First-principles data

With rVV10, we obtain for C3H3IO2 [Cmce] (at 0.5 GPa) a mh* (harmonic average over directions) of 2.714 m_e.
With AM05, we obtain for Tl3WO3F3 [R3] (remark: doubtful) a mh* (harmonic average over directions) of 1.536 m_e.
With PBEsol, we obtain for Sc₆AlGaN₈ (scandium aluminum gallium nitride) [No. 5] a mh* (harmonic average over directions) of 0.450 m_e.
With GLLB-SC, we obtain for Ga₆PAs₅ [No. 5] (ε_[100] = +3%, uniaxial) a mh* (harmonic average over directions) of 0.114 m_e.
With mTASK, we obtain for Cd5OTe4 [I-4m2] a mh* (harmonic average over directions) of 0.774 m_e.
Calculations on RbCaSbI₆ [No. 149] with LDA (remark: doubtful: it relaxed to a cell whose proportions differ from the given one's by over 8%) yield a mh* (harmonic average over directions) of 2.269 m_e.
With LDA, we obtain for Na₂TeF₆ [No. 162] (ordered, space group P3̄1m, 33% unlike pairs) (remark: doubtful) a mh* (harmonic average over directions) of 2.942 m_e.
Calculations on PbBrCl [Cmmm] with LDA yield a mh* (harmonic average over directions) of 0.907 m_e.